Relaxed structures from a DFT study of CF2 adsorbed on bare zinc-blende ZnS(110)

They can include metastable forms and reference structures, such as a clean host or a free molecule. Learned potentials proposed many of the starting structures, and made any amorphous part.

A slab (CF2S30Zn30), relaxed in r2SCAN+rVV10 with the first 24 atoms held:
63
Lattice="11.3905 0 0 0 10.7391 0 0 0 25" pbc="T T F"
S 1.899 3.935 5
S 5.695 3.935 5.001
S 9.492 3.935 5
S 1.899 9.304 5
S 5.695 9.304 5.001
S 9.492 9.304 5
Zn 0 5.002 5.55
Zn 3.797 5.002 5.551
Zn 7.594 5.002 5.551
Zn 0 10.371 5.551
Zn 3.797 10.371 5.551
Zn 7.594 10.371 5.551
S 0 1.351 7.039
S 3.797 1.351 7.039
S 7.594 1.351 7.039
Zn 1.899 2.704 6.959
Zn 5.695 2.704 6.959
Zn 9.492 2.704 6.959
S 0 6.721 7.039
S 3.797 6.72 7.039
S 7.594 6.72 7.039
Zn 1.899 8.074 6.959
Zn 5.695 8.073 6.959
Zn 9.492 8.074 6.959
Zn 0 0.005 8.936
Zn 3.797 0.001 8.929
Zn 7.595 0.005 8.936
S 1.894 4.003 8.927
S 5.699 4.002 8.928
S 9.492 4 8.936
Zn 3.797 5.353 8.935
Zn 7.595 5.366 8.933
Zn 11.389 5.367 8.932
S 1.897 9.379 8.928
S 5.697 9.378 8.928
S 9.492 9.377 8.934
S 0.013 1.357 10.832
S 3.797 1.359 10.819
S 7.581 1.356 10.832
S 0.001 6.72 10.828
S 3.797 6.705 10.809
S 7.593 6.72 10.828
Zn 1.918 2.734 10.913
Zn 5.677 2.734 10.913
Zn 9.492 2.694 10.908
Zn 1.913 8.061 10.88
Zn 5.681 8.061 10.88
Zn 9.492 8.068 10.899
Zn 0.004 4.994 12.312
Zn 7.591 4.994 12.312
Zn 3.796 10.378 12.288
Zn 7.594 10.367 12.301
Zn 11.389 10.367 12.301
Zn 3.798 5.249 12.602
S 1.906 9.297 12.85
S 5.686 9.296 12.85
S 9.493 3.934 12.863
S 1.911 3.954 12.857
S 5.685 3.954 12.857
S 9.492 9.301 12.863
C 3.796 6.396 14.363
F 2.758 6.682 15.057
F 4.832 6.681 15.062
